Computed values

According to r2SCAN+rVV10, NiFeO2 [P4/mmm] has a density of states within about 0.2 eV of the Fermi energy of 0.619 states/eV per atom, a mean carrier speed at the Fermi energy of 1.454 10⁵ m/s, a spin polarization near the Fermi level of -99.98 % and a maximum site-projected spin moment of 3.782 Bohr magnetons.